Calculated properties

| Crystal | Case | Theory | Remark | Cl 2p3/2 BE (vs. E_vac of the adsorbate-free surface, one-point calibration to experiment) [eV] |
|---|---|---|---|---|
| hydroxylated bixbyite In2O3(111), with 3.4 bridging OH per nm² | Cl atom (in Cl3Hf; bonded to Hf; one of 3 alike) of the adsorbed product of the step O-H* + HfCl4 → O-HfCl3* + HCl, coverage 0.56 per nm² | HSE06 ΔSCF on r²SCAN+rVV10 geometries | its lab check passed, but had no case like this; the product may have lower forms | 203.12 |